Calculated properties

fluorine-functionalized amorphous HfO$_2$ at a coverage of 6.7 F/nm², reaction [C4H9S]* + MoO2Cl2 → Cl* + [C4H9S]MoO2Cl at a full inhibitor layer of butanethiol (bound by BuSH + F* → C4H9S* + HF; 4.2 per nm²), 1.19 nm² supercell, gas pressure 10 Pa / transition-state theory on r2SCAN+rVV10 (remark: not checked against measurements; one patch of a glass that a learned potential made; the slab has a lower form; with estimated vibrations) / Arrhenius activation energy of the gaseous product's desorption step, 400 °C 1.05 eV / log10 of the prefactor of desorption of the gaseous product in s⁻¹ at 400 °C 19.7 / log10 k$_{des}$ (k$_{des}$ in s⁻¹) for the gaseous product at 400 °C 11.8